Computed values

formula; symmetry; system; functional; remark; result
Ga2TeSeS; Cc, #9; -; r2SCAN+rVV10; -; calculated lowest direct energy gap with spin–orbit effects 0.97 eV
SrMnSi; P4/nmm; -; r2SCAN+rVV10; -; cell volume per atom 23.1 Å³/atom
C8H18Cl2N2PtS2; P-1, #2; -; r2SCAN+rVV10; -; heat of formation -0.22 eV/atom
AgTa4Te8; R-3m, #166; -; r2SCAN+rVV10; -; density of states at the Fermi energy 0.57 per eV per atom
ZrTi2; Cmcm, #63; -; r2SCAN; -; magnetic moment per atom 0.00 μB/atom
Nb2V4Zn3N3; C2/c, #15; -; r2SCAN; -; "⟨V_Bader⟩(Nb) 15.2 Å³; ⟨V_Bader⟩(V) 9.5 Å³; ⟨V_Bader⟩(Zn) 15.2 Å³; ⟨V_Bader⟩(N) 9.5 Å³"
Cs2YbBr2F2; I4/mmm, #139; -; r2SCAN+rVV10; -; incompressibility 27 GPa
CaNi2O3(O2); Pmmn, #59; -; r2SCAN+U; -; magnetic moment per atom 0.00 μB/atom
Sc3Mn2RhSi3; Amm2, #38; -; r2SCAN; -; cell volume per atom 16.3 Å³/atom
Sr2Ag4BiSb3; P-4m2, #115; -; r2SCAN+rVV10; -; "magnitude of the Bi quadrupole coupling constant 608 MHz; highest Bi NQR frequency 101 MHz"
LaPdAl4; Pmma, #51; -; r2SCAN; -; bulk resistivity times mean free path along the axis where the product is largest 30.9 ×10⁻¹⁶ Ω m²
In3SbTe2; P-3m1, #164; -; r2SCAN+rVV10; -; "minimum In–Sb interatomic distance 2.99 angstrom; minimum In–Te interatomic distance 3.08 angstrom"
C20H28N2O4; P-1; -; r2SCAN+rVV10 shifted to the HSE06 gap; -; "index of refraction at 45° to the a-axis for a wavelength of 589 nm 1.62; index of refraction at 51° to the a-axis for a wavelength of 589 nm 1.73; refractive index at 589 nm for light polarized at 35° to b 2.18"
PtZn5; Cmmm; -; r2SCAN; -; "imaginary part of the interband dielectric function at 3 eV 10; imaginary part of the interband dielectric function at 5 eV 6.6"
CsMoF7; Pa-3; -; r2SCAN; -; "cesium 5p occupation number per atom 6.0; occupied Cs 5p band center relative to the valence band maximum -3.31 eV; molybdenum 4d occupation number per atom 2.9; occupied Mo 4d band center relative to the valence band maximum -4.21 eV; fluorine 2p occupation number per atom 5.5; occupied F 2p band center relative to the valence band maximum -1.69 eV"
YIr2Ga2; P4/nmm; -; r2SCAN; -; "unscreened Drude plasma frequency ħω_p 4.29 eV; minimum Drude plasma frequency over polarization directions 3.42 eV; lowest plasmon energy ħω_pl 14.68 eV; plasmonic quality factor −ε_1/ε_2 at 633 nm 0.01; total solar absorptance of an opaque surface 42 %; visible light transmittance of a 10 nm film 22 %"
BaMgRu2Ge2; P4mm, #99; -; r2SCAN; -; "11 component of the elastic stiffness tensor in Voigt notation 153 GPa; 12 component of the elastic stiffness tensor in Voigt notation 44.3 GPa; 13 component of the elastic stiffness tensor in Voigt notation 35.3 GPa; 33 component of the elastic stiffness tensor in Voigt notation 54.6 GPa; 44 component of the elastic stiffness tensor in Voigt notation 21.3 GPa; 66 component of the elastic stiffness tensor in Voigt notation 65.1 GPa"
Zr8Ga4CN3; P-3m1, #164; -; r2SCAN; -; "minimum Zr–N interatomic distance 2.27 angstrom; minimum Zr–C interatomic distance 2.29 angstrom; minimum Zr–Ga interatomic distance 2.91 angstrom"
InAlO3; Pnma, #62; -; r2SCAN shifted to the HSE06 gap; -; "n(0) 1.93; high-frequency dielectric constant 3.72; refractive index at a wavelength of 589 nm 1.96; long-wavelength birefringence 0.021; birefringence value (Δn) at λ = 589 nm 0.021; V_d 40"
Ta2NbIr; Ama2, #40; -; r2SCAN; -; "R at λ = 450 nm 66 %; R at λ = 550 nm 62 %; R at λ = 633 nm 63 %; R at λ = 650 nm 62 %"
MoFeRuZn; F-43m, #216; -; r2SCAN; -; "minimum Fe–Zn interatomic distance 2.61 angstrom; minimum Mo–Fe interatomic distance 2.61 angstrom; minimum Mo–Ru interatomic distance 2.61 angstrom"
TaIrGa; P-62m, #189; -; r2SCAN; -; "unscreened Drude plasma frequency ħω_p 3.19 eV; minimum Drude plasma frequency over polarization directions 2.26 eV; lowest plasmon energy ħω_pl 21.98 eV; total solar absorptance of an opaque surface 48 %; visible light transmittance of a 10 nm film 15 %; width of the hyperbolic region 0.13 eV"
Ni5Zn4; I4/mmm, #139; -; r2SCAN; -; density of states at the Fermi energy 0.56 per eV per atom
TlBa2DyS5; Cmc21; -; HSE06; 4f levels left out; calculated E_g 1.69 eV
AlP; P42/mnm, #136; -; r2SCAN; -; "electric field gradient (EFG) V_zz at aluminum nuclei 0.75 ×10²¹ V/m²; (V_xx − V_yy)/V_zz at the Al site 0.33; magnitude of the Al quadrupole coupling constant 2.64 MHz; highest Al NQR frequency 0.776 MHz; electric field gradient (EFG) V_zz at phosphorus nuclei -0.09 ×10²¹ V/m²; (V_xx − V_yy)/V_zz at the P site 0.08"
NaTa3O8; Ibam, #72; -; r2SCAN shifted to the HSE06 gap; -; "refractive index n_a at 589 nm 2.28; b-axis refractive index at 589 nm 2.23; RI at 589 nm (along c) 2.17"
CeHBr2; R3m, #160; -; HSE06; -; calculated direct gap E_g^dir 4.21 eV
Cs2Rb3H5; C2/m, #12; -; HSE06; -; "calculated direct gap E_g^dir 3.65 eV; calculated SOC-corrected band gap 3.65 eV"
Cu2FeScO4; P-3m1; -; r2SCAN+U; -; "oxygen 2p occupation number per atom 5.1; occupied O 2p band center relative to the valence band maximum -4.39 eV"
Na3AgNp2Te6; C2/m, #12; 237Np Mössbauer resonance; r2SCAN+rVV10; -; isomer shift (IS) at the Np site relative to NpAl2 4 mm/s
KCrAs2O7; P-1, #2; -; r2SCAN+U; -; "hole mass m_h at 5° off the b-axis 14 m_e; hole effective mass at 13° from the c axis 26 m_e"
Rh3Pb2S2; R-3m, #166; -; r2SCAN; -; "electric field gradient (EFG) V_zz at rhodium nuclei 2.44 ×10²¹ V/m²; (V_xx − V_yy)/V_zz at the Rh site 0.65; electric field gradient (EFG) V_zz at sulfur nuclei -2.39 ×10²¹ V/m²; (V_xx − V_yy)/V_zz at the S site 0.00; magnitude of the S quadrupole coupling constant 4.01 MHz; highest S NQR frequency 2.01 MHz"